Simulation summary

## bixbyite indium oxide (space group Ia-3, cubic), Cr on the In site (CrIn), charge +1, spin 1, on the In site with 6 O at a mean 2.19 Å, about C2 symmetry, nucleus: In with 6 O at 2.11 to 2.26 Å, 3.83 Å from the atom with the most spin, mean of 2 alike
hybrid DFT (HSE06) results
remark: the isotropic part lacks core polarization
principal ¹¹⁵In hyperfine coupling constant of smallest magnitude: 13.7 MHz
A(¹¹⁵In) principal value (second largest in magnitude): 14.9 MHz
largest-magnitude principal value of the ¹¹⁵In hyperfine tensor: 15.6 MHz

## IGZO (space group P2/m, monoclinic), Mn on the Ga site (MnGa), Ga and Zn ordered in rows, charge 0, spin 2, about Cs symmetry, nucleus: In with 6 O at 2.14 to 2.25 Å, 3.63 Å from the atom with the most spin, mean of 2 alike
hybrid DFT (HSE06) results
remark: the isotropic part lacks core polarization
principal ¹¹⁵In hyperfine coupling constant of smallest magnitude: 8.74 MHz
A(¹¹⁵In) principal value (second largest in magnitude): 8.77 MHz
largest-magnitude principal value of the ¹¹⁵In hyperfine tensor: 11.0 MHz

## zinc-blende indium phosphide (space group F-43m, cubic), P interstitial (P_i), charge 0, spin 1/2, about Cs symmetry, nucleus: In with 4 P at 2.45 to 2.60 Å, 2.45 Å from the atom with the most spin
hybrid DFT (HSE06) results
remark: the isotropic part lacks core polarization
principal ¹¹⁵In hyperfine coupling constant of smallest magnitude: -84.6 MHz
A(¹¹⁵In) principal value (second largest in magnitude): -87.6 MHz
largest-magnitude principal value of the ¹¹⁵In hyperfine tensor: -100 MHz

## monoclinic hafnium oxide, vacancy–In complex (VO–InHf), charge -2, spin 1/2, on the O site with 3 Hf at a mean 2.08 Å, about C1 symmetry, nucleus: In with 3 O at 2.17 to 2.36 Å, part of the defect, 3.06 Å from the atom with the most spin
hybrid DFT (HSE06) results
remark: the isotropic part lacks core polarization
principal ¹¹⁵In hyperfine coupling constant of smallest magnitude: -290 MHz
A(¹¹⁵In) principal value (second largest in magnitude): -336 MHz
largest-magnitude principal value of the ¹¹⁵In hyperfine tensor: -343 MHz